DFT results

compound, symmetry, functional, remark, result
Zr4NiSi4, C2/m, r²SCAN, -, G 106 GPa; E 260 GPa; Poisson's ratio σ 0.22; crystallographic density D_x 5.92 g/cm³; inverse volume compressibility 156 GPa; A_U 0.21
monoclinic Gd2O3, -, r²SCAN, -, average electron effective mass 1.50 m_e
Zr6Tl2H, No. 225, r²SCAN, -, volume per atom 20.1 Å3/atom
CsInUTe3, No. 11, r2SCAN+rVV10, -, magnitude of e²qQ/h at the In site 84.9 MHz; highest In NQR frequency 12.9 MHz
Pd8Pt, No. 139, r²SCAN, -, computed band gap including spin-orbit coupling 0.00 eV
Y2MnGa6, No. 225, r2SCAN + spin-orbit coupling, -, net spin magnetization 0.18 T
Sc5NS4, No. 87, r²SCAN, -, R(450 nm) 12 %; R(550 nm) 33 %; R(633 nm) 51 %; R(650 nm) 55 %
Hf2ZrInB, No. 123, r²SCAN, -, C_abs/V of a small sphere in water (400–700 nm) 7.0 μm²/μm³; C_abs/V of a small sphere in water (700–1350 nm) 2.5 μm²/μm³
Ba2NdPaAs4, No. 10, r2SCAN+rVV10, -, energy separation ΔE to the next valence band 0.22 eV
Mo3Re2C, No. 213, r²SCAN, -, CIE 1976 lightness 83; redness (a*) -1; b* coordinate in CIELAB colour space 5; chroma C* 5
Hf3IrAl3Ge2, No. 189, r²SCAN, -, average imaginary part of the interband relative permittivity (800–2500 nm) 27
Pd8Bi2P, No. 71, r²SCAN, "metallic, and in good metals electrons carry most of the heat", B/G 5.04; P-wave velocity V_P 3.83 km/s; v_t 1.52 km/s; average elastic wave velocity v_m 1.72 km/s; θ_Debye 199 K; minimum lattice contribution to the thermal conductivity 0.58 W m⁻¹ K⁻¹
La4AgN2, No. 63, r²SCAN, -, worst-axis ρ_0λ 42.4 ×10⁻¹⁶ Ω m²; transport spin polarisation 8 %
La2Ga3Si, No. 69, r²SCAN, -, main component V_zz of the EFG tensor at Si -1.62 ×10²¹ V/m²; asymmetry parameter of the electric field gradient at Si 0.04
SrSc2Pt2, No. 139, r²SCAN, "metallic, and in good metals electrons carry most of the heat", B/G 3.36; P-wave velocity V_P 3.81 km/s; v_t 1.76 km/s; average elastic wave velocity v_m 1.98 km/s; θ_Debye 207 K; minimum lattice contribution to the thermal conductivity 0.50 W m⁻¹ K⁻¹
CaMg11Rh, C2/m, r²SCAN, -, width of the hyperbolic frequency range 0.00 eV; average imaginary part of the interband relative permittivity (800–2500 nm) 53